First-principles data

With DFT (r2SCAN), we obtain for ScFeZn11 in C2/m an average Bader charge of Sc of 1.54 e, an average Bader charge of Fe of -0.03 e and an average Bader charge of Zn of -0.14 e. Calculations on monoclinic cesium silver neptunium telluride Cs2Ag2NpTe4 in C2/m with r²SCAN+rVV10 yield an average Bader charge of Cs of 0.76 e, an average Bader charge of Ag of 0.10 e, an average Bader charge of Np of 1.71 e and an average Bader charge of Te of -0.86 e. With DFT (r2SCAN), we obtain for tetragonal Y3Ni2Zn intermetallic in P4/mmm an average Bader charge of Y of 1.49 e, an average Bader charge of Ni of -1.59 e and an average Bader charge of Zn of -1.27 e. Calculations on orthorhombic calcium zinc germanide Ca2Zn5Ge3 in Ibam with DFT (r2SCAN) yield an average Bader charge of Ca of 1.41 e, an average Bader charge of Zn of -0.04 e and an average Bader charge of Ge of -0.87 e. With r²SCAN+rVV10, we obtain for monoclinic lithium strontium indium arsenide LiSrInAs2 in C2/m an average Bader charge of Li of 0.86 e, an average Bader charge of Sr of 1.47 e, an average Bader charge of In of 0.66 e and an average Bader charge of As of -1.49 e. With r²SCAN+U, we obtain for CrSnO2 in R-3m an average Bader charge of Cr of 1.85 e, an average Bader charge of Sn of 0.69 e and an average Bader charge of O of -1.27 e. With DFT (r2SCAN), we obtain for cubic calcium cadmium oxide CaCd3O4 in Pm-3m an average Bader charge of Ca of 1.56 e, an average Bader charge of Cd of 1.23 e and an average Bader charge of O of -1.31 e. With DFT (r2SCAN), we obtain for orthorhombic Y3Rh2Ga9 intermetallic in Immm an average Bader charge of Y of 1.62 e, an average Bader charge of Rh of -0.96 e and an average Bader charge of Ga of -0.33 e. With r²SCAN+U, we obtain for β-Cr2P2O7 an average Bader charge of Cr of 1.55 e, an average Bader charge of P of 3.91 e and an average Bader charge of O of -1.56 e. Calculations on BaAu4Al4 in P42/nmc with DFT (r2SCAN) yield an average Bader charge of Ba of 1.33 e, an average Bader charge of Au of -1.99 e and an average Bader charge of Al of 1.66 e. With DFT (r2SCAN), we obtain for orthorhombic yttrium tantalum oxide YTa3O9 in Pnma an average Bader charge of Y of 2.32 e, an average Bader charge of Ta of 3.05 e and an average Bader charge of O of -1.27 e. Calculations on orthorhombic Ta3FeRu2 intermetallic in Cmmm with DFT (r2SCAN) yield an average Bader charge of Ta of 1.05 e, an average Bader charge of Fe of -0.53 e and an average Bader charge of Ru of -1.30 e.